Simulation summary

With r2SCAN+rVV10 on rescaled r2SCAN geometries, we obtain for the V_Si–I complex in Ni₃Si (Pm3̄m, cubic) (I next to 12 Ni) (remark: not checked against measurements; the lowest interstitial has a host atom off its site, which may take a high barrier to reach; the whole cell distorts with the interstitial, so it may depend much on the cell's size; the small cell strains the interstitial, raising its energy) a binding energy of interstitial I to the vacancy (positive if they attract, without zero-point energy) of 7.21 eV and a binding energy of interstitial I to the vacancy (positive if they attract, with zero-point energy from r2SCAN) of 7.21 eV.
With DFT-r2SCAN, we obtain for the V_Os–I complex in OsAl (Pm3̄m, cubic) (I next to 8 Al and 6 Os) (remark: not checked against measurements; the lowest interstitial has a host atom off its site, which may take a high barrier to reach; the small cell strains the interstitial, raising its energy) a binding energy of interstitial I to the vacancy (positive if they attract, without zero-point energy) of 7.46 eV and a binding energy of interstitial I to the vacancy (positive if they attract, with zero-point energy) of 7.47 eV.